6-atom Sb nanocluster on a bare rutile TiO₂(110) support, not reacted with the substrate by DFT (PBEsol) (remark: the same calculation in r2SCAN+rVV10 missed its lab check; depends on the slab's thickness) -> relative energy of the upright or heaped isomer with respect to the flat-lying isomer -1.05 eV
NiAl(110)-supported Ta_4 cluster (bare support), not reacted with the substrate by r2SCAN+rVV10 (remark: this method missed its lab check) -> relative energy of the upright or heaped isomer with respect to the flat-lying isomer 1.09 eV
a 4-atom Mg cluster on Ru(0001), unreacted with the surface by r2SCAN+rVV10 (remark: this method missed its lab check; the program warned about an electronic state) -> relative energy of the upright or heaped isomer with respect to the flat-lying isomer 1.67 eV
a 3-atom Fe cluster on β-Si3N4(10-10) with 4.5 NH2 and 4.5 NH per nm², unreacted with the surface by rev-vdW-DF2 (remark: the same calculation in r2SCAN+rVV10 missed its lab check; may include a change of the surface itself; an atom lies within the surface; rests on an intact structure that is metastable against reacting with the surface; the flat form isn't level) -> relative energy of the upright or heaped isomer with respect to the flat-lying isomer 0.14 eV
Cu_6/Cl:Si(100)-(2×1), each dimer atom singly Cl-capped, not reacted with the substrate by r2SCAN+rVV10 (remark: this method missed its lab check; an atom lies within the surface; a larger cell may hold a lower, longer shape; rests on an intact structure that is metastable against reacting with the surface; the flat form isn't level) -> relative energy of the upright or heaped isomer with respect to the flat-lying isomer -0.12 eV
a 5-atom Sn cluster on α-cristobalite SiO2(101) with 2.4 OSiMe3 and 2.4 OH per nm², unreacted with the surface by rev-vdW-DF2 (remark: the same calculation in r2SCAN+rVV10 missed its lab check; may include a change of the surface itself; the flat form isn't level) -> relative energy of the upright or heaped isomer with respect to the flat-lying isomer -0.58 eV
supported Ni_2 cluster on 1L PtSe₂ (1T polytype), not reacted with the substrate by HSE06+D3(BJ)//r2SCAN+rVV10 (remark: the same calculation in r2SCAN+rVV10 missed its lab check; rests on an intact structure that is metastable against reacting with the surface) -> relative energy of the upright or heaped isomer with respect to the flat-lying isomer 0.51 eV
a 2-atom Bi cluster on hydroxylated monoclinic HfO2(-111), with 2.3 terminal OH and 2.3 bridging OH per nm², unreacted with the surface by DFT (PBEsol) (remark: the same calculation in r2SCAN+rVV10 missed its lab check) -> relative energy of the upright or heaped isomer with respect to the flat-lying isomer 0.42 eV